Q: What does rev-vdW-DF2 give for RuH(PF$_{3}$)* → Ru(PF$_{3}$)* + H* on the Al-terminated RuAl(100) surface?
A: The length of the breaking Ru-H bond in the transition state is 2.35 Å, the magnitude of the TS imaginary frequency with the slab atoms held fixed is 88 cm-1, the net charge on the adsorbate at the saddle point (Bader partitioning) is -2.24 e and the zero-point vibrational energy correction to the forward reaction barrier is -0.04 eV.